hexagonal MoP [P$\bar{6}$m2], free-standing (10$\bar{1}$0) slab, 0.84 nm thick,, 6 atomic planes, asymmetric terminations, P-terminated upper surface with an ordered array of 9.7 N adatoms per nm², 300 K, current parallel to [1$\bar{2}$10] by PBEsol + non-self-consistent spin-orbit coupling on rescaled r²SCAN geometries (remark: not checked against measurements) => ballistic-limit G/W (chemical potential shift Δμ = -0.2 eV) 6.74 G₀/nm, ballistic-limit G/W (chemical potential shift Δμ = -0.1 eV) 5.64 G₀/nm, ballistic-limit G/W (chemical potential shift Δμ = +0.1 eV) 5.73 G₀/nm, ballistic-limit G/W (chemical potential shift Δμ = +0.2 eV) 5.69 G₀/nm
aqueous-phase reaction of HO$_2$⁻ with the silicon cluster model Si(OH)$_3$-SiH$_3$ that breaks the Si–Si bond but not the O–O bond, associative pathway, 3 additional explicit waters, etchant concentration 1 mol/L by B3LYP-D4/C-PCM (remark: this method missed its lab check) => free-energy increase ΔG at 25 °C between the two states identified by ωB97M-V as setting the barrier 70.0 kJ mol⁻¹
polar orthorhombic HfO$_2$ (space group Pca2_1) with 3.12% of the cations replaced by La and 1.56% of the anions replaced by F, σ = 0, one Hf$_{31}$LaO$_{63}$F SQS supercell, coherent polarization reversal with polar/spacer layer exchange by DFT-LDA (remark: not checked against measurements) => polarization switching barrier 130.6 meV per formula unit, end-point energy difference of the switching path (final minus initial) at fixed dopant arrangement 14.9 meV per formula unit, ferroelectric polarization P$_s$ along c, half of the total reversal 2P_s 54.9 μC/cm²
hydroxylated α-Al$_2$O$_3$(0001) with a bridging OH density of 15.3 nm⁻², band of the bend of OH bonded to two Al (the 3rd highest in wavenumber of 4 such; 4 modes per cell) at the reacting site after the step O-H* + O-MoF5* → (O)2MoF4* + HF (earlier: MoF6 binds at O-H and loses F as HF), A$_{cell}$ = 1.4 nm² by DFT (PBEsol) (remark: not checked against measurements; the product may have lower forms; rough, from few k-points) => IR band intensity per simulation cell (sum over both field directions parallel to the surface) 860 km/mol
In-Ga-Zn oxide (amorphous, 1:2:1 metal atomic ratio), O atom (bonded to 2 Ga and 1 Zn; 3.10 Å from the defect) at an O vacancy holding one H (charge -1; as H on metal; the missing O was bonded to 1 In and 2 Ga; nearest metals Ga at 1.9 Å, In at 2.5 Å, Ga at 2.7 Å, In at 3.0 Å and In at 3.6 Å) by DFT (r2SCAN) (remark: such values missed their lab check; a learned potential made the glass; metals trap two of the electrons, and in HSE06 such forms are almost never as stable as charge +1; includes a lasting rearrangement of the glass) => nuclear quadrupole coupling constant C_Q of ¹⁷O 5.38 MHz, η$_Q$ 0.85
amorphous Ru$_{50}$Ta$_{50}$ with one Ru atom replaced by Ag, average over sites by DFT (r2SCAN) (remark: this method missed its lab check; a learned potential made the glass; only 1 site gave a value; sites were chosen for an easy hop of the host's atom) => activation energy offset from ruthenium self-diffusion by vacancy hopping (migration energy difference minus vacancy binding energy) -0.67 eV
(211) tetragonal Al$_3$Ti surface [I4/mmm], outer planes as cut: Al/Ti/Al/Al at depths of 0.0/0.4/0.8/1.3 Å, axes: 3.8 × 3.8 × 8.6 Å by RPBE//rev-vdW-DF2 (remark: not checked against measurements) => work function φ 3.80 eV
the reaction Ni(EtCp)* + H* → Ni* + EtCpH* on Al/Ni-terminated NiAl(110), EtCpH: 1-ethylcyclopentadiene by optB88-vdW//rev-vdW-DF2 (remark: the same calculation in rev-vdW-DF2 missed its lab check; only an estimate, as no saddle converged) => E$_{act}$ vs. separately adsorbed reactants 2.03 eV
gas-phase reaction [Ga(SMe)3]2 → 2 Ga(SMe)3 by PBE0-D3(BJ) (remark: not checked against measurements) => ΔH$_{diss}$(298 K) 133.2 kJ mol⁻¹, reaction entropy at 298 K and 1 bar 209 J/(mol K)
wurtzite GaN with Zn on 8.33% of the cation sites and Si on 8.33% of the cation sites, stress-free, one quasi-random Ga40Zn4Si4N48 cell by r²SCAN+rVV10 => effective coordination number of Ga 3.9, mean bond length of gallium atoms 1.938 Å, effective coordination number of Zn 4.0, mean bond length of zinc atoms 2.009 Å, effective coordination number of Si 4.0, mean bond length of silicon atoms 1.783 Å
monoclinic HfO2 [P21/c], Pb on Hf's site, net spin 1 μB at charge -1 and 0 μB at charge -2 by DD-r²SCAN (remark: one charge is never the lowest (negative U); such values missed their lab check) => E$_{em}$ for electron capture at q = -1 (vertical, if radiative) 1.94 eV, vertical excitation energy from the defect level to the CBM, initial charge state -2 4.11 eV
β-Ga2O3 [C2/m], N on O's site, on the O site with 3 Ga neighbours at a mean 1.91 Å, net spin 1 μB at charge +4 and 0 μB at charge +3 by DFT (r2SCAN) (remark: it has rearranged away from the named sites; the same atoms are lower as another defect; one charge is never the lowest (negative U); the spin is unsure) => ΔQ in the one-dimensional configuration coordinate diagram (+4/+3) 3.18 amu^½ Å, maximum ionic displacement between the +4 and +3 charge states 0.32 Å
zincblende Si$_{0.5}$Ge$_{0.5}$, Zn$_{i}$ defect, atomically ordered alloy, global-minimum geometry for each charge state q by hybrid DFT (HSE06) (remark: not checked against measurements) => defect level E(+1/0) − E$_v$, hydrostatic strain with ΔV/V₀ = -1.5% 0.535 eV, defect level E(+1/0) − E$_v$, hydrostatic strain with ΔV/V₀ = +1.5% 0.533 eV, thermodynamic transition level ε(+1/0) relative to the valence band maximum under -2% biaxial strain in the (001) plane 0.421 eV, thermodynamic transition level ε(+1/0) relative to the valence band maximum under +2% biaxial strain in the (001) plane 0.343 eV, ε(+1/0) − E$_{VBM}$ under [110] uniaxial stress at -1% strain 0.461 eV, ε(+1/0) − E$_{VBM}$ under [110] uniaxial stress at +1% strain 0.490 eV
Ge, Mo$_{Ge}$ defect by DD-RSH-CAM (remark: an unsure finite-size correction; spin-orbit coupling matters here, and is left out; less sure for a partly filled d or f shell; a charge may not be stable; this method missed its lab check) => acceptor ionization energy (1-/0) 0.65 eV, (1-/0) defect level below the bottom of the conduction band 0.06 eV
(0001)-oriented wurtzite Zn$_{0.67}$Mg$_{0.33}$O between short-circuited niobium-terminated NbN(111) electrodes, 8 cation planes thick, ordered alloy with zigzag chains of the rarer cation, rock-salt NbN strained to fit the film, single domain, planes counted from the interface that the polarization points away from by r²SCAN+rVV10 (remark: not checked against measurements; an interface reacted) => LDOS at E$_F$ (cation plane 1) 0.064 per eV per cation, LDOS at E$_F$ (cation plane 2) 0.0061 per eV per cation, LDOS at E$_F$ (cation plane 3) 0.0021 per eV per cation, LDOS at E$_F$ (cation plane 4) 0.0015 per eV per cation, LDOS at E$_F$ (cation plane 5) 0.0015 per eV per cation, LDOS at E$_F$ (cation plane 6) 0.0023 per eV per cation
CH$_4$* → CH$_3$* + H* on Ru(10$\bar{1}$1) by RPBE//rev-vdW-DF2 (remark: not checked against measurements) => Δ$_r$E for separately adsorbed species -0.28 eV